Simulation summary

Task: estimate the revPBE result for ordered Sb$_{2}$S$_{1.5}$Te$_{1.5}$(010) surface in C2/m, #12 (4.1 Å film).
Answer: ionisation energy 4.45 eV

Task: estimate the HSEsol result for the (0001) surface of 4H-Ge in P63/mmc (19.7 Å film, hydrogen-capped).
Answer: ionisation energy 4.66 eV

Q: What does HSE06@PBE give for a nanosheet of BiSbSeTe$_{2}$ in P2$_{1}$/m, #11 (2 layers)?
A: The ionisation energy is 5.08 eV.

Q: What does PBE+D3(BJ) give for a nanosheet of As$_{2}$S$_{3}$ (arsenic trisulfide) in P2$_{1}$/c, #14 (2 layers)?
A: The ionisation energy is 5.71 eV.